Computed values

At the r2SCAN molecular dynamics level, the recoil ejection of TiO2 from the surface of bare TiN(100) modified by O replacing N (5.6 per square nanometre) (kick along the outward normal to the entire TiO₂ group with the ligands it shares with neighbours, 3 Ti–N and 8 O–Ti surface bonds, Ti 0.27 Å beneath the top atom, cell area 0.71 nm², 0 K) (remark: not checked against measurements) shows an estimated asymptotic outward kinetic energy of TiO₂ for an initial recoil energy of 17.42 eV of 1.27 eV, an estimated asymptotic outward kinetic energy of TiO₂ for an initial recoil energy of 19.22 eV of 3.90 eV and an estimated asymptotic outward kinetic energy of TiO₂ for an initial recoil energy of 23.41 eV of 8.05 eV.